Calculated properties

- ScZrRuCo (space group F4̄3m, No. 216): HSE06 (remark: doubtful: a missing or small moment may come from starting with too little spin, or none) ΔHf -0.52 eV atom⁻¹
- AgHg₂AlTe₄ (space group I4̄2m, No. 121): r2SCAN ΔHf -0.32 eV atom⁻¹